CoAlO3 (space group R3c) | r2SCAN meta-GGA | modulus of rigidity 165.6 GPa
orthorhombic LaTiO3 | DFT (PBE) | net magnetization 0.00 T | magnitude of the spin polarization at the Fermi level 0.0 % [measured: LaTiO3 (phase not stated): saturation moment per atom = 0.0014 μB (polycrystal, 4.2 K, weak ferromagnet, approximate value)]
CaGe(BO3)2 (space group R-3) | derived from r2SCAN and from AFQMC on cohesion (with the RPA's size correction) | cohesive energy density (CED) by auxiliary-field QMC 0.608 eV/Å³
CaSbO2Br (space group P2_1/m, monoclinic) | r2SCANh | enthalpy of formation -2.16 eV/atom